First-principles data

- corundum (Al2O3), point defect Pd_{Al}, charge -2, spin 1/2, about C1 symmetry, nucleus: O with 3 Al at 1.80 to 1.92 Å and 1 Pd at 2.30 Å, 2.3 Å from the atom with the most spin: DD-PBE0 on HSE06 geometries (remark: the sign means little, as η is near 1) ¹⁷O quadrupolar coupling constant CQ 2.27 MHz